DFT-r2SCAN gives an In atom (bonded to 6 O at 2.07 to 2.30 Å) in non-crystalline In-Ga oxide of metal composition In:Ga = 2:1 (quenched structure 6, no defects) (remark: such values missed their lab check, which had only other elements; a learned potential made the glass) a ¹¹⁵In C_Q of -237 MHz and an electric field gradient asymmetry parameter of 0.81.
DFT-r2SCAN predicts that an In atom (bonded to 5 O; 3.31 Å from the defect) at interstitial H (charge -1; as a hydroxyl; nearest metals In at 2.5 Å, In at 2.6 Å, In at 2.8 Å, In at 2.9 Å and In at 3.3 Å) in non-crystalline In-Zn oxide of metal composition In:Zn = 1:2 (remark: such values missed their lab check, which had only other elements; a learned potential made the glass; metals trap two of the electrons, and in HSE06 such forms are almost never as stable as charge +1; includes a lasting rearrangement of the glass) has a ¹¹⁵In C_Q of 302 MHz and an electric field gradient asymmetry parameter of 0.47.
DFT-r2SCAN predicts that an In atom (with a share of the trapped electrons; neighbours O at 2.18, 2.19, 2.24 and 2.33 Å; nearest metal In at 3.14 Å; 2.86 Å from the defect) at interstitial H (charge -1; as a hydroxyl; nearest metals Zn at 2.3 Å, In at 2.5 Å, In at 2.7 Å, In at 2.8 Å and In at 2.9 Å) in non-crystalline In-Zn oxide of metal composition In:Zn = 2:1 (remark: such values missed their lab check, which had only other elements; a learned potential made the glass; it may ionize in a larger cell; metals trap two of the electrons, and in HSE06 such forms are almost never as stable as charge +1) has a ¹¹⁵In C_Q of 290 MHz and an electric field gradient asymmetry parameter of 0.57.
DFT-r2SCAN gives an In atom (bonded to 6 O at 2.06 to 2.45 Å) in non-crystalline In-Zn oxide of metal composition In:Zn = 5:1 (quenched structure 5, no defects) (remark: such values missed their lab check, which had only other elements; a learned potential made the glass) a ¹¹⁵In C_Q of 315 MHz and an electric field gradient asymmetry parameter of 0.69.
DFT-r2SCAN gives an In atom (bonded to 6 O; 3.50 Å from the defect) at an O vacancy with one H 3.2 Å away (charge -1; as H on metal; the missing O was bonded to 2 In, 1 Ga and 1 Zn; the metals nearest to the vacant site are Ga at 1.5 Å, In at 1.9 Å, In at 2.1 Å, Ga at 3.7 Å and In at 3.8 Å) in In-Ga-Zn oxide (amorphous, 4:1:1 metal atomic ratio) (remark: such values missed their lab check, which had only other elements; a learned potential made the glass; it may ionize in a larger cell; metals trap two of the electrons, and in HSE06 such forms are almost never as stable as charge +1; includes a lasting rearrangement of the glass) a ¹¹⁵In C_Q of -164 MHz and an electric field gradient asymmetry parameter of 0.76.
DFT-r2SCAN predicts that an In atom (bonded to 6 O; 2.70 Å from the defect) at interstitial H (charge -1; as a hydroxyl; nearest metals In at 2.7 Å, In at 2.7 Å, In at 2.7 Å, In at 2.8 Å and Ga at 3.1 Å) in In-Ga-Zn oxide (amorphous, 3:1:1 metal atomic ratio) (remark: such values missed their lab check, which had only other elements; a learned potential made the glass; metals trap two of the electrons, and in HSE06 such forms are almost never as stable as charge +1; includes a lasting rearrangement of the glass) has a ¹¹⁵In C_Q of 139 MHz and an electric field gradient asymmetry parameter of 0.30.
HSE06 on r2SCAN geometries predicts that an In atom (bonded to 5 O at 2.13 to 2.20 Å) in amorphous In-Ga oxide (In:Ga = 1:5) (defect-free, quenched sample 8) (remark: such values missed their lab check, which had only other elements; a learned potential made the glass) has a ¹¹⁵In C_Q of 248 MHz.
DFT-r2SCAN gives an In atom (bonded to 5 O at 2.07 to 2.23 Å) (the lower in coupling of 2 such) in In-Ga-Zn oxide (amorphous, 2:3:1 metal atomic ratio) (quenched structure 4, no defects) (remark: such values missed their lab check, which had only other elements; a learned potential made the glass; the sign means little, as η is near 1) a ¹¹⁵In C_Q of 189 MHz and an electric field gradient asymmetry parameter of 0.92.